Computed values

Q: What does SevenNet-l3i5 (machine-learned potential) give for Ru₅Mo₃ in No. 123 (remark: without LO-TO splitting)?
A: The highest Γ-point phonon frequency is 215 1/cm.

Q: What does Stillinger-Weber (force field) give for CdHg₄S₅ in No. 82 (remark: without LO-TO splitting)?
A: The highest Γ-point phonon frequency is 357 1/cm.

Task: estimate the MACE-MPA-0 (machine-learned potential) result for Sr₂RhCoN in No. 123 (remark: without LO-TO splitting).
Answer: highest Γ-point phonon frequency 587 1/cm

Task: estimate the HSE06 result for La₂AgAuIn₄ in No. 38 (remark: without LO-TO splitting).
Answer: highest Γ-point phonon frequency 161 1/cm